## 2H-SiC (P63mc)
HSE results
theoretical widest DOS gap near the Fermi level EF: 3.182 eV
theoretical energy gap between occupied and unoccupied states: 3.182 eV
expt.: band gap = 3.2 eV (2H)

## Sr2Pd2Zn3 (C2/m), neutral Pd-on-Zn antisite (4-fold site), 28-atom cell
r²SCAN results
density of states N(E) averaged over approximately EF ± 0.4 eV: 0.410 states/eV per atom

## TiNiSnS3 (P21/m), sheet, 1 layer
r²SCAN results
remark: doubtful: it includes the strain energy of another functional's geometry
heat of formation: -0.85 eV/atom

## Nb2Zr3N5 (C2/m), (100) surface plane, 4.6 Å film
r²SCAN+D3(BJ)-ATM+SOC results
remark: doubtful: it includes the strain energy of another functional's geometry
E_surf: 2.80 J/m²

## Ag5Pd6Mg (Cmmm)
GGA-PBEsol results
density of states N(E) averaged over approximately EF ± 0.4 eV: 0.489 states/eV per atom

## Hf4ZrCo5 (P4/mmm), (101) surface, 9.2 Å film
HSE results
density of states N(E) averaged over approximately EF ± 0.2 eV: 0.350 states/eV per atom
DOS spin polarization near EF: 28.88 %
largest local spin magnetic moment μ_spin: 1.738 μ_B

## Zn4Pt2Rh (I4/mmm), point defect N_i^{0}, 28-atom cell
r²SCAN-L results
density of states N(E) averaged over approximately EF ± 0.4 eV: 0.304 states/eV per atom

## Y2ScAu (Imm2), (010) surface, 7.6 Å film
MS-B86bl results
work function Φ: 3.22 eV

## Zn2SnSe2S2 (P2)
PET-MAD-S 1.6 (machine-learned potential) results
transverse sound velocity vt of the polycrystalline aggregate: 2.355 km/s
Debye temperature from elastic wave velocities: 270.4 K

## Sn3S2Se4 (C2/m), two-dimensional (2D) nanosheet, 1 layer
rev-vdW-DF2 results
EA: 5.46 eV

## LaAu6Si2 (P4/mmm), In substituting for Si, 1 in 8
r²SCAN results
a-axis lattice constant: 4.492 Å
unit-cell parameter c: 8.516 Å
mean distance between the dopant and its 5 nearest neighbours: 2.691 Å
ΔV_atom/V_atom: 2.286 %

## Ni3Co (Imm2)
PET-OMat-S (machine-learned potential) results
bulk modulus K: 194 GPa

## Pt2Te (P63/mmc), (0001) surface, 13.0 Å film
GGA-PBEsol results
density of states N(E) averaged over approximately EF ± 0.2 eV: 0.376 states/eV per atom

## TaVMoRu (P4mm), neutral V-on-Ru antisite, 32-atom cell
r²SCAN results
density of states N(E) averaged over approximately EF ± 0.4 eV: 0.554 states/eV per atom

## PtCaRa2O6 (Fm-3m), point defect V_Ca^{0}, 40-atom cell
HSE results
density of states N(E) averaged over approximately EF ± 0.4 eV: 0.565 states/eV per atom

## double perovskite WCdBa2O6 (Fm-3m), point defect Ga_Cd, 1 in 4
DFT-LDA results
remark: doubtful
cell spin magnetic moment: 0.191 μ_B
largest local spin magnetic moment μ_spin: 0.044 μ_B